{"compound": "PbSnTe2", "space_group": "P4/mmm", "system": "(110) surface, ending in PbSnTe2 over PbSnTe2, from the bulk band edges", "method": "DFT-HSE06", "EA [eV]": 3.8}
{"compound": "monoclinic AgSnO(PO4)", "space_group": "C2/c, no. 15", "system": "(100) facet, top layer O, then O and AgSnOP, from the bulk band edges", "method": "DFT-HSE06", "EA [eV]": 4.0}
{"compound": "kesterite Ag2ZnGeS4", "space_group": "I-4, no. 82", "system": "(112) facet, top layer S, then Ag2ZnGe, from the bulk band edges", "method": "DFT-r2SCAN", "EA [eV]": 5.6}
{"compound": "Bi2S6O21", "space_group": "P-1", "system": "(100) surface, ending in 2 O (out of SO2) over O (out of SO), O, S (out of SO), S (out of SO2) and 2 O, from the bulk band edges", "method": "DFT-r2SCAN", "EA [eV]": 3.9}